{"formula": "a C vacancy near the interface of SiO2 on the polar faces of 4H-SiC (model 3)", "case": "6.4 Å into the 4H-SiC from interface 1, the Si face, (0001), of 4H-SiC against SiO2, at a site bonded to 4 Si", "xc": "TASK", "remark": "one site in one model; the same calculation in HSE06 missed its lab check", "+2/+1 trap level above the valence band edge of 4H-SiC [eV]": 1.28, "+1/0 trap level above the valence band edge of 4H-SiC [eV]": 1.33, "0/-1 trap level above the valence band edge of 4H-SiC [eV]": 2.53, "-1/-2 trap level above the valence band edge of 4H-SiC [eV]": 2.37}